{"formula": "Ca2YAgS4", "sg": "P2/m", "xc": "r2SCAN", "highest polar LO phonon frequency [cm^-1]": 344}
{"formula": "Ba4Sn3O10 (barium tin oxide)", "sg": "Cmce, no. 64", "xc": "r2SCAN", "highest polar LO phonon frequency [cm^-1]": 791}